Computed values

At the PBE level, Mn2AuIn (P4/mmm) ((110) biaxial strain, ε∥ = +2%, ε⊥ = 0) shows an avg. NN distance rNN of 2.792 Å, a minimum first-shell distance around In of 2.928 Å and a longest In bond length in the first coordination shell of 3.019 Å.
According to PBE, Ga2AlP3 (P-3m1) (fixed In2AlP3 cell) has an avg. NN distance rNN of 2.659 Å and an avg. NN distance at the Ga site (6 neighbors) of 2.724 Å.
At the PBE level, GeSiO4 (C2) (+3% biaxial strain in the (010) plane, other dimensions held) shows an avg. NN distance rNN of 1.685 Å, a minimum first-shell distance around O of 1.624 Å and a longest O bond length in the first coordination shell of 1.775 Å.
At the PBE level, YN (Fm-3m) (fixed InN cell) shows an avg. NN distance rNN of 2.350 Å and an avg. NN distance at the Y site (6 neighbors) of 2.350 Å.
At the PBEsol level, CdMnO2 (P3m1) (fixed CdZnO2 cell) shows an avg. NN distance rNN of 2.048 Å and an avg. NN distance at the Mn site (4 neighbors) of 2.014 Å.
At the PBE+D3(BJ) level, ReSSe (P-6m2) (fixed WSSe cell) shows an avg. NN distance rNN of 2.454 Å and an avg. NN distance at the Re site (6 neighbors) of 2.471 Å.
According to PBEsol, TiPt3Si3Ge (Pm) (ε = +2% along [010], all other strain components zero) has an avg. NN distance rNN of 2.455 Å, a minimum first-shell distance around Ti of 2.528 Å and a longest Ti bond length in the first coordination shell of 2.963 Å.
According to PBEsol, Pt2GeSi (Pmc21) (+2.4% uniaxial strain along [001], other dimensions held) has an avg. NN distance rNN of 2.444 Å, a minimum first-shell distance around Ge of 2.508 Å and a longest Ge bond length in the first coordination shell of 2.994 Å.